Simulation summary

When CdZnSn2O6 (space group Ibca) is calculated with the study of doping limits (r2SCAN, against HSE06's band edges), the n-type doping limit below the conduction-band bottom is -1.12 eV and the p-type doping limit above the valence-band top is 1.63 eV.

We ran r2SCAN+rVV10 on a (1 0 -1) slab of trisodium antimonate (Na₃SbO₄) (space group P2/c) and found that its surface energy is 0.81 J/m².

We ran r2SCAN+rVV10 on ZnGaAsTe (space group Pmn2₁) and found that its formation energy is -0.45 eV per atom.

We ran a learned potential, on a structure that the potential relaxed and DFT didn't on HgPtO₃ (space group R-3c) and found that its volume by a learned potential, on a structure that it relaxed and DFT didn't is 11.48 Å³ per atom, its formation energy by a learned potential, on a structure that it relaxed and DFT didn't is -0.426 eV per atom and its energy above rivals by a learned potential, on a structure that it relaxed and DFT didn't is 130 meV per atom.

When Rb₂CaH₄ (space group I4/mmm) is calculated with an estimate of Ce³⁺'s light (r2SCAN+U ΔSCF and a learned potential's force constants, scaled to measurement), the estimated energy of Ce³⁺'s 5d-4f emission is 1.89 eV.

When hydrated lime (Ca(OH)₂) (space group P-3m1) is calculated with r²SCAN, the density is 2.29 g/cm³, the energy above competing phases is -43 meV/atom and the cohesive energy is 4.49 eV/atom. When Ca(OH)2 (P-3m1) is measured, the density is 2.23 g/cm³ (298 K) and the cohesive energy is 4.3487 eV per atom (298 K, standard enthalpy of atomisation).

We ran r2SCAN+rVV10 on KYZn₄P₄ (space group P-3m1) and found that its formation energy is -0.73 eV per atom.

When rubidium cadmium trichloride (RbCdCl₃) (space group Pnma) is calculated with HSE, the calculated least direct gap is 3.64 eV and the calculated band gap with spin-orbit coupling is 3.63 eV.